Simulation summary

VP2O7 in Fdd2 by r2SCAN+U => mean Bader charge (V) 2.20 e, mean Bader charge (P) 3.90 e, mean Bader charge (O) -1.43 e